Simulation summary

monoclinic ordered Ta0.4Nb0.6As in C2/m by r2SCAN+D3(BJ) => density of states within about 0.2 eV of the Fermi level 0.544 states/eV per atom
Si2CGe in Cm, -1% biaxial strain in the (001) plane by GFN1-xTB (tight binding) => density of states within about 0.2 eV of the Fermi level 0.346 states/eV per atom, energy relative to the unstrained cell 1.135 meV/atom, mean in-plane stress, positive in tension -1.139 GPa